DFT results

[ωB97M-V//ωB97X-D3(BJ)] gaseous PH2(tBu), name: (tert-butyl)phosphine: vertical ionization energy = 9.23 eV
[DFT-r2SCAN] Al/Zr-terminated L12 Zr3Al(100) with a flat, clean surface, 1×1 lateral periodicity: relaxation of the top interlayer spacing (negative if it contracts) = -4.9 %
[optB88-vdW//rev-vdW-DF2] the reaction NH3* → NH2* + H* on Al-terminated Al3Ta(110) (remark: the same calculation in rev-vdW-DF2 missed its lab check): activation barrier from the adsorbed reactant = 1.19 eV, energy of the transition state relative to the gas-phase reactant = 0.33 eV
[scalar-relativistic CCSD(T)] isolated Be⁰–Sn⁰ atom pair, lowest-energy electronic solution found, classical scattering integral over the repulsive part of the pair potential, energy as ECM (remark: not checked against measurements): momentum-transfer cross section (at 100 eV) = 2.49 Å², momentum-transfer cross section (at 300 eV) = 1.36 Å², momentum-transfer cross section (at 1000 eV) = 0.591 Å², momentum-transfer cross section (at 3000 eV) = 0.245 Å²